Task: estimate the RPBE result for tetragonal Ca2PbTiO6 [I4/m] (remark: doubtful: it includes the strain energy of another functional's geometry).
Answer: E_f -2.1 eV/atom

Task: estimate the DFT (r2SCAN) result for BaSrZr2O6 [I-42m].
Answer: E_f -3.6 eV/atom

Task: estimate the DFT (PBE) result for thortveitite (Sc2Si2O7) [C2/m] (remark: doubtful: it includes the strain energy of another functional's geometry).
Answer: E_f -3.2 eV/atom

Task: estimate the DFT (PBEsol) result for In3GaSbN3 [Pm].
Answer: E_f 0.1 eV/atom

Task: estimate the SCAN result for monoclinic ordered In0.4Ga0.4Al0.2As [Cm] (remark: doubtful: it includes the strain energy of another functional's geometry).
Answer: E_f -0.4 eV/atom

Measurements on MnBi (P63/mmc) find a formation enthalpy of -4.7 kcal/mol, or -0.102 eV/atom (298 K).
Q: What does DFT (PBE) give for hexagonal MnBi [P63/mmc]?
A: The E_f is 0.2 eV/atom.

Q: What does PBE+D4 give for trigonal InGaNSb [P3m1]?
A: The E_f is 0.1 eV/atom.

In experiments on V3B4 (Immm), the formation enthalpy is -486.6 kJ/mol (298 K).
Q: What does DFT (PBEsol) give for orthorhombic V3B4 [Immm]?
A: The E_f is -0.9 eV/atom.

Q: What does DFT-LDA give for orthorhombic YSc2AlN4 [Pmmm]?
A: The E_f is -2.0 eV/atom.

Task: estimate the DFT (r2SCAN) result for Sn3PbGe4Si4 [Cm].
Answer: E_f 0.1 eV/atom

Task: estimate the DFT (PBE) result for SiGe3N4O2 [P1].
Answer: E_f -0.8 eV/atom

Task: estimate the DFT (PBE) result for tetragonal LaIrGe3 [I4mm].
Answer: E_f -0.7 eV/atom